First-principles data

- Hf3N4 (space group R-3m), (11-20) surface, 8.5 Å film: PBEsol IP 3.41 eV
- monoclinic LaTaO4 (space group P21/c), K substituting for La, 1 in 4: r2SCAN a 7.711 Å, length of lattice vector b 5.798 Å, c-axis lattice parameter 7.848 Å, average distance from the impurity site to the 8 nearest atoms 2.792 Å, atomic volume change ΔΩ/Ω0 3.682 %
- AgCrTiS4 (space group P2/m), Cd substituting for Cr, 1 in 4: r2SCAN+rVV10 (remark: doubtful: the moment doesn't fit the electron count, so bands are partly filled on this k-mesh) net spin magnetization integrated over the cell 8.406 Bohr magnetons, maximum spin magnetic moment on a single atom 2.830 Bohr magnetons
- Cu4BaSe3 (space group Cmcm, orthorhombic), Bi_{Se} (6-fold site), substitution level 1/12: r2SCAN ΔE_sub 1.64 eV
- ordered Ta0.5Nb0.5W3 (space group P4/mmm, tetragonal), V_{W}^0 (site 1 of 3), relative to the pure elements, supercell of 32 atoms: PBEsol ΔEf 5.45 eV
- ordered GaP0.75As0.25 (space group Pm, monoclinic), V_{P}^0 (site 4 of 6), relative to the pure elements, supercell of 32 atoms: SG4 (remark: doubtful: it includes the strain energy of another functional's geometry) ΔEf 3.12 eV
- WRb2Br6(111) surface (space group Fm-3m, cubic), slab thickness = 17.9 Å: MS-PBEl work function φ 4.05 eV
- Ni9TiZr2 (space group P4/mmm, tetragonal), V_{Zr}^0, supercell size: 48 atoms: r2SCAN mean outward displacement of first-shell atoms from the defect site -0.082 Å, displacement d_max of the most displaced host atom 0.102 Å
- Ge6C (space group C2/m, monoclinic): SOGGA mean density of states in a window of roughly ±0.4 eV centred on EF 0.079 states/eV per atom
- Fr2SbAs2 (space group C2/m): MN12-SX computed band gap 0.67 eV
- MgAu2Sn (space group Fm-3m), (110) surface, 7.1 Å film: r2SCAN+SOC (remark: doubtful: it includes the strain energy of another functional's geometry) surface energy γ 0.55 J m-2
- B2 cobalt monoaluminide (space group Pm-3m, cubic), B_{Al}, B doping level: 6.25%: r2SCAN a 2.803 Å, average distance from the impurity site to the 8 nearest atoms 2.330 Å, atomic volume change ΔΩ/Ω0 -2.129 %
- Sn3Sc5 (space group P63/mcm, hexagonal), Ge_{Sn}, substitution level 1/12: PBEsol mean density of states in a window of roughly ±0.4 eV centred on EF 0.761 states/eV per atom
- ordered GaP0.5As0.25Sb0.25 (space group Pm, monoclinic), Ga_{As}^0, supercell size: 32 atoms: r2SCAN mean outward displacement of first-shell atoms from the defect site -0.041 Å, displacement d_max of the most displaced host atom 0.157 Å
- CoLa2Ge2 (space group C2/m, monoclinic): r2SCAN a 11.20 Å, length of lattice vector b 4.203 Å, c-axis lattice parameter 11.11 Å, D_calc 6.897 g cm⁻³, average distance from each atom to its closest neighbor 2.662 Å, conventional unit cell angle β 117.4 degrees
- SnCu2Cl6, Pd_{Cu} in a sheet, substitution level 1/8: HSE12s computed gap between the highest occupied and lowest unoccupied levels 2.118 eV, net spin magnetization integrated over the cell 1 Bohr magnetons, maximum spin magnetic moment on a single atom 0.872 Bohr magnetons
- GaPt2YGe(100) surface (space group P4/nmm, tetragonal), slab thickness = 4.1 Å: r2SCAN+SOC computed band gap 0.00 eV
- Ir2CoGa4 (space group R-3m), Ru substituting for Ir, 1 in 8: r2SCAN+SOC mean density of states in a window of roughly ±0.4 eV centred on EF 0.536 states/eV per atom
- ordered Sn0.125Ge0.75Si0.125 (space group I-4, tetragonal), As_{Ge} (site 2 of 3), substitution level 1/24: HSE06 computed largest spacing between adjacent energy levels near the Fermi level 0.339 eV, computed gap between the highest occupied and lowest unoccupied levels 0.000 eV
- IrV8(100) surface (space group I4/mmm, tetragonal), slab thickness = 13.3 Å: PET-OMAD-S (machine-learned potential) surface energy γ 3.05 J m-2
- cadmium metastannate (CdSnO3) (space group P21/m, monoclinic): HSE06 a 5.821 Å, length of lattice vector b 3.255 Å, c-axis lattice parameter 8.327 Å, D_calc 6.186 g cm⁻³, average distance from each atom to its closest neighbor 2.052 Å, conventional unit cell angle β 108.3 degrees [measured: CdSnO3 (perovskite type, Pnma): density 7.615 g/cm³ (X-ray cell volume)]
- ordered Cu3In0.5Ga0.5 (space group P-6m2, hexagonal), In_{Cu}^0 (site 2 of 2), supercell size: 24 atoms: PBEsol mean density of states in a window of roughly ±0.4 eV centred on EF 0.299 states/eV per atom
- Sb2STe2 (space group P2/m, monoclinic): r2SCAN+D3(BJ) computed band gap 0.21 eV
- Co8Sn (space group I4/mmm), (100) surface, 11.3 Å film: HSE06 (remark: doubtful: it includes the strain energy of another functional's geometry) surface energy γ 1.84 J m-2